Calculated properties

r2SCAN predicts that Mn substituting for Si at the (011) twin boundary in MnP-type NiSi (1.51 solute atoms per nm²) (remark: not checked against measurements; the solute's site lies off the boundary plane) has an E_seg at the most stable site vs. the same site type in bulk NiSi (negative if bound) of 0.13 eV.